DFT results

Crystal & Symmetry & Case & Functional & Remark & Result \\
\hline
Zr3NbAl2C2 & P3m1 & (11-20) surface, 6.5 Å film & r2SCAN & - & average nearest-neighbor distance ⟨d$_{NN}$⟩ 2.278 Å; slab thickness d between the centres of the outermost atoms 4.986 Å; smallest interatomic separation 2.040 Å \\
FePt$_{2}$Ni & - & slab model of the (100) surface, thickness ≈ 9 Å, Mn substituted for the outermost Fe & PBEsol & - & average nearest-neighbor distance ⟨d$_{NN}$⟩ 2.572 Å; thickness d from the bottommost to the topmost atom 7.500 Å; minimum distance d$_{min}$ from a substitution site to any atom in the rest of the slab 2.628 Å \\
Au$_{5}$Cu$_{4}$Ge(110) slab & P4/mmm, tetragonal & 4.4 Å thick film & r2SCAN & - & average nearest-neighbor distance ⟨d$_{NN}$⟩ 2.586 Å; slab thickness d between the centres of the outermost atoms 2.836 Å; smallest interatomic separation 2.557 Å \\
FeRh2In & Fm-3m & (110) surface, 6.5 Å film & r2SCAN & - & average nearest-neighbor distance ⟨d$_{NN}$⟩ 2.610 Å; slab thickness d between the centres of the outermost atoms 4.995 Å; smallest interatomic separation 2.573 Å \\
Tb$_{2}$Fe$_{2}$CSi$_{2}$(010) slab & C2/m, monoclinic & 5.8 Å thick film & PBEsol & - & average nearest-neighbor distance ⟨d$_{NN}$⟩ 2.107 Å; slab thickness d between the centres of the outermost atoms 3.898 Å; smallest interatomic separation 1.737 Å \\
MnFe6Al5 & - & (010) film, about 12 Å thick ({110} on the underlying cubic axes), with Mg for the outermost Al & PBEsol & - & average nearest-neighbor distance ⟨d$_{NN}$⟩ 2.411 Å; thickness d from the bottommost to the topmost atom 12.19 Å; minimum distance d$_{min}$ from a substitution site to any atom in the rest of the slab 2.660 Å \\
Ba2MgAu6Si & R-3m & (11-20) surface, 10.1 Å film & r2SCAN & - & average nearest-neighbor distance ⟨d$_{NN}$⟩ 2.675 Å; slab thickness d between the centres of the outermost atoms 9.479 Å; smallest interatomic separation 2.406 Å \\
Au$_{2}$GeSb(100) slab & Pmmn, orthorhombic & 12.5 Å thick film & r2SCAN & - & average nearest-neighbor distance ⟨d$_{NN}$⟩ 2.685 Å; slab thickness d between the centres of the outermost atoms 10.54 Å; smallest interatomic separation 2.590 Å \\
RbKNaSb(10-10) slab & P-3m1, trigonal & 9.7 Å thick film & r2SCAN & - & average nearest-neighbor distance ⟨d$_{NN}$⟩ 3.178 Å; slab thickness d between the centres of the outermost atoms 9.221 Å; smallest interatomic separation 2.836 Å \\
Hf$_{2}$Zr$_{2}$C$_{3}$(001) slab & P-1, triclinic & 16.8 Å thick film & r2SCAN & - & average nearest-neighbor distance ⟨d$_{NN}$⟩ 2.243 Å; slab thickness d between the centres of the outermost atoms 15.23 Å; smallest interatomic separation 2.197 Å \\
LiYbO2 & - & (001) film, about 7 Å thick, with Fe for the outermost Yb & PBEsol & doubtful & average nearest-neighbor distance ⟨d$_{NN}$⟩ 2.084 Å; thickness d from the bottommost to the topmost atom 4.739 Å; minimum distance d$_{min}$ from a substitution site to any atom in the rest of the slab 1.884 Å \\
HfNi$_{7}$As$_{2}$(100) slab & I4/mmm, tetragonal & 7.4 Å thick film & r2SCAN & - & average nearest-neighbor distance ⟨d$_{NN}$⟩ 2.346 Å; slab thickness d between the centres of the outermost atoms 6.100 Å; smallest interatomic separation 2.260 Å \\
ScTiTaO$_{6}$(100) slab & P4$_{2}$nm, tetragonal & 7.1 Å thick film & r2SCAN & - & average nearest-neighbor distance ⟨d$_{NN}$⟩ 1.904 Å; slab thickness d between the centres of the outermost atoms 6.813 Å; smallest interatomic separation 1.767 Å \\
Sr2GdO4 & Pbam & (100) surface, 12.2 Å film & PBEsol & - & average nearest-neighbor distance ⟨d$_{NN}$⟩ 2.278 Å; slab thickness d between the centres of the outermost atoms 11.36 Å; smallest interatomic separation 2.094 Å \\
SnSeTe(110) slab & C2/m, monoclinic & 15.1 Å thick film & PBEsol & - & average nearest-neighbor distance ⟨d$_{NN}$⟩ 2.742 Å; slab thickness d between the centres of the outermost atoms 14.10 Å; smallest interatomic separation 2.569 Å \\
TaNbVW(110) slab & F-43m, cubic & 11.2 Å thick film & r2SCAN & - & average nearest-neighbor distance ⟨d$_{NN}$⟩ 2.703 Å; slab thickness d between the centres of the outermost atoms 8.947 Å; smallest interatomic separation 2.668 Å \\
NiBi2O6 & P42/mnm & (001) surface, 4.9 Å film & PBEsol & - & average nearest-neighbor distance ⟨d$_{NN}$⟩ 1.936 Å; slab thickness d between the centres of the outermost atoms 3.223 Å; smallest interatomic separation 1.836 Å \\
YGaI$_{4}$ & C2/m, monoclinic & two-dimensional structure, N = 3 layers & r2SCAN+rVV10 & - & average nearest-neighbor distance ⟨d$_{NN}$⟩ 3.043 Å; thickness d from the bottommost to the topmost atom 17.16 Å; mean interlayer d-spacing 6.835 Å \\
ZnIn2S4 & P63mc & sheet, 2 layers & rev-vdW-DF2 & - & average nearest-neighbor distance ⟨d$_{NN}$⟩ 2.444 Å; thickness d from the bottommost to the topmost atom 22.06 Å; mean interlayer d-spacing 12.53 Å \\
Ta3Al2 & P4/mbm & (101) surface, 10.8 Å film & r2SCAN & - & average nearest-neighbor distance ⟨d$_{NN}$⟩ 2.610 Å; slab thickness d between the centres of the outermost atoms 9.839 Å; smallest interatomic separation 2.474 Å \\
NbMo$_{8}$(110) slab & I4/mmm, tetragonal & 13.3 Å thick film & r2SCAN & - & average nearest-neighbor distance ⟨d$_{NN}$⟩ 2.684 Å; slab thickness d between the centres of the outermost atoms 11.08 Å; smallest interatomic separation 2.656 Å \\
K$_{2}$NiO$_{2}$(110) slab & I4/mmm, tetragonal & 5.5 Å thick film & HSE06 & - & average nearest-neighbor distance ⟨d$_{NN}$⟩ 2.085 Å; slab thickness d between the centres of the outermost atoms 2.795 Å; smallest interatomic separation 1.692 Å \\
Ag$_{3}$Cu$_{7}$(110) slab & Pmmm, orthorhombic & 4.0 Å thick film & r2SCAN & - & average nearest-neighbor distance ⟨d$_{NN}$⟩ 2.512 Å; smallest interatomic separation 2.442 Å \\
Co$_{3}$NiCu$_{3}$(11-20) slab & R3m, rhombohedral & 3.7 Å thick film & r2SCAN & - & average nearest-neighbor distance ⟨d$_{NN}$⟩ 2.340 Å; slab thickness d between the centres of the outermost atoms 2.443 Å; smallest interatomic separation 2.131 Å \\
Co8Au & I4/mmm & (001) surface, 7.1 Å film & PBEsol & - & average nearest-neighbor distance ⟨d$_{NN}$⟩ 2.353 Å; slab thickness d between the centres of the outermost atoms 5.643 Å; smallest interatomic separation 2.305 Å \\
CsLaTe$_{2}$(11-20) slab & R-3m, rhombohedral & 14.1 Å thick film & HSE06 & - & average nearest-neighbor distance ⟨d$_{NN}$⟩ 3.314 Å; slab thickness d between the centres of the outermost atoms 12.45 Å; smallest interatomic separation 3.076 Å \\
SrZn$_{2}$Sn$_{2}$(100) slab & P2$_{1}$/m, monoclinic & 18.7 Å thick film & r2SCAN & - & average nearest-neighbor distance ⟨d$_{NN}$⟩ 2.836 Å; slab thickness d between the centres of the outermost atoms 16.43 Å; smallest interatomic separation 2.609 Å \\
Ba2CoN2 & I4/mmm & (001) surface, 6.3 Å film & PBEsol & - & average nearest-neighbor distance ⟨d$_{NN}$⟩ 2.157 Å; slab thickness d between the centres of the outermost atoms 3.754 Å; smallest interatomic separation 1.698 Å \\
CN(010) slab & Pnnm, orthorhombic & 10.6 Å thick film & r2SCAN & - & average nearest-neighbor distance ⟨d$_{NN}$⟩ 1.410 Å; slab thickness d between the centres of the outermost atoms 8.734 Å; smallest interatomic separation 1.376 Å \\
HfAu$_{2}$Zn(110) slab & Fm-3m, cubic & 4.6 Å thick film & r2SCAN & - & average nearest-neighbor distance ⟨d$_{NN}$⟩ 2.757 Å; slab thickness d between the centres of the outermost atoms 2.817 Å; smallest interatomic separation 2.707 Å \\
MnPt$_{2}$Ni$_{9}$(0001) slab & P-3m1, trigonal & 6.2 Å thick film & PBEsol & - & average nearest-neighbor distance ⟨d$_{NN}$⟩ 2.478 Å; slab thickness d between the centres of the outermost atoms 4.118 Å; smallest interatomic separation 2.468 Å \\
Nb$_{2}$VSi$_{2}$(100) slab & P4/mbm, tetragonal & 13.0 Å thick film & r2SCAN & - & average nearest-neighbor distance ⟨d$_{NN}$⟩ 2.491 Å; slab thickness d between the centres of the outermost atoms 11.72 Å; smallest interatomic separation 2.400 Å \\